DFT results

According to PBEsol, the (110) surface plane of tetragonal Y₃ScIr₄ (P4/mmm, No. 123) (thickness t = 11.6 Å) has a work function φ of 3.75 eV.

According to PBEsol, the (100) surface of TaGeSb (P4/nmm) (5.6 Å film) has a work function φ of 4.64 eV.